Computed values

[r²SCAN's bands fitted to HSE06's (with spin-orbit coupling)] BeGeSb₂ (No. 122): band-gap energy of the bands employed, from HSE06 with spin-orbit coupling (SOC) = 0.36 eV
[r²SCAN's bands fitted to HSE06's (with spin-orbit coupling)] In4Se3S (P63mc): band-gap energy of the bands employed, from HSE06 with spin-orbit coupling (SOC) = 1.25 eV